Within LAK ΔSCF on r²SCAN geometries, amorphous InGaZnO₄ (defect-free) (remark: such values missed their lab check; a learned potential made the glass) is found to have a change in the mean binding-energy difference O 1s less In 3d (relative to crystalline In2O3, highest of 8 quenched samples) of 0.26 eV, a between-sample variability (1 s.d.) of the shift in the mean O 1s binding energy referenced to In 3d, for 8 quenched samples of 0.08 eV, a change in the mean binding-energy difference O 1s less Zn 2p (relative to crystalline ZnO, mean over 8 quenched samples) of -0.33 eV, a change in the mean binding-energy difference O 1s less Zn 2p (relative to crystalline ZnO, lowest of 8 quenched samples) of -0.51 eV, a change in the mean binding-energy difference O 1s less Zn 2p (relative to crystalline ZnO, highest of 8 quenched samples) of -0.23 eV and a between-sample variability (1 s.d.) of the shift in the mean O 1s binding energy referenced to Zn 2p, for 8 quenched samples of 0.1 eV.

In-Ga-Zn oxide (amorphous, 3:1:2 metal atomic ratio) (pristine, quenched model 6) was studied in LAK ΔSCF on r²SCAN geometries (remark: such values missed their lab check; a learned potential made the glass), where its shift in the average binding-energy separation (O 1s minus In 3d) with respect to crystalline In₂O₃ equals -0.04 eV, its Δ(ΔBE) vs. crystalline β-Ga₂O₃ (mean O 1s BE minus mean Ga 2p BE) equals -0.37 eV and its shift in the average binding-energy separation (O 1s minus Zn 2p) with respect to crystalline ZnO equals -0.33 eV.